Computed values

polar orthorhombic (Pca21) Hf0.5Zr0.5O2 with S on 6.25% of the anion sites (stress-free, one quasi-random Hf16Zr16O60S4 cell, uniform polarization reversal with oxygen crossing the cation planes, through Pbcm) was studied in r2SCAN+rVV10 (remark: this method missed its lab check; real films switch at far lower fields), where its intrinsic coercive field from the path's steepest slope (forward) equals 8.5 MV/cm and its intrinsic coercive field from the path's steepest slope (backward) equals 8.5 MV/cm.
Within DFT (LDA), wurtzite ZnO with Ce on 4.17% of the cation sites and compensating vacancies on 4.17% of the cation sites (stress-free, one quasi-random Zn44Ce2O48 cell, uniform polarization reversal through the layered hexagonal structure) (remark: the same calculation in r2SCAN+rVV10 missed its lab check; includes an atom's hop to another site; real films switch at far lower fields) is found to have an intrinsic coercive field from the path's steepest slope (forward) of 19.6 MV/cm and an intrinsic coercive field from the path's steepest slope (backward) of 18.7 MV/cm.
Within DFT-PBEsol, wurtzite ZnO with Y on 4.17% of the cation sites and compensating vacancies on 2.08% of the cation sites (stress-free, one quasi-random Zn45Y2O48 cell, uniform polarization reversal through the layered hexagonal structure) (remark: the same calculation in r2SCAN+rVV10 missed its lab check; includes an atom's hop to another site; real films switch at far lower fields) is found to have an intrinsic coercive field from the path's steepest slope (forward) of 19.8 MV/cm and an intrinsic coercive field from the path's steepest slope (backward) of 19.4 MV/cm.
Within DFT (LDA), Ce-alloyed polar Pca2₁ ZrO2 with Ce on 12.5% of cation sites ((001) film, -2% biaxial strain, Zr28Ce4O64 SQS cell, homogeneous polarization switching via the tetragonal phase) (remark: the same calculation in r2SCAN+rVV10 missed its lab check; real films switch at far lower fields) is found to have an intrinsic coercive field from the path's steepest slope (forward) of 10.3 MV/cm and an intrinsic coercive field from the path's steepest slope (backward) of 10.0 MV/cm.
Within r2SCAN+rVV10, Y-doped polar orthorhombic Hf0.75Zr0.25O2 (Pca2₁) with Y on 12.5% of cation sites and charge-compensating vacancies on 3.12% of O sites (fully relaxed, one Hf21Zr7Y4O62 SQS, uniform shift-across (SA) switching path through Pbcm, O passing through the cation planes) (remark: this method missed its lab check; real films switch at far lower fields) is found to have an intrinsic coercive field from the path's steepest slope (forward) of 22.1 MV/cm and an intrinsic coercive field from the path's steepest slope (backward) of 29.9 MV/cm.
polar orthorhombic (Pca21) HfO2 with Gd on 12.5% of the cation sites and compensating vacancies on 3.12% of the O sites ((111) film at -2% biaxial strain, one quasi-random Hf28Gd4O62 cell, uniform polarization reversal with oxygen crossing the cation planes, through Pbcm) was studied in DFT (LDA) (remark: the same calculation in r2SCAN+rVV10 missed its lab check; real films switch at far lower fields), where its intrinsic coercive field from the path's steepest slope (forward) equals 23.2 MV/cm and its intrinsic coercive field from the path's steepest slope (backward) equals 27.3 MV/cm.
Er-doped polar orthorhombic Hf0.5Zr0.5O2 (Pca2₁) with Er on 6.25% of cation sites and charge-compensating vacancies on 1.56% of O sites (uniform switching with polar-spacer interchange, (111) film, ε_biax = 0%, one quasirandom Hf15Zr15Er2O63 cell) was studied in DFT (LDA) (remark: the same calculation in r2SCAN+rVV10 missed its lab check; real films switch at far lower fields), where its intrinsic coercive field from the path's steepest slope (forward) equals 9.6 MV/cm and its intrinsic coercive field from the path's steepest slope (backward) equals 8.1 MV/cm.
HfO2:(Al,W) in the polar Pca2₁ phase, on 6.25% and 3.12% of cation sites respectively (unstressed, one Hf29Al2WO64 SQS, uniform polarization inversion, polar → tetragonal → reversed polar) was studied in DFT (r2SCAN) (remark: the same calculation in r2SCAN+rVV10 missed its lab check; the tetragonal structure is distorted; real films switch at far lower fields), where its intrinsic coercive field from the path's steepest slope (forward) equals 10.1 MV/cm and its intrinsic coercive field from the path's steepest slope (backward) equals 9.8 MV/cm.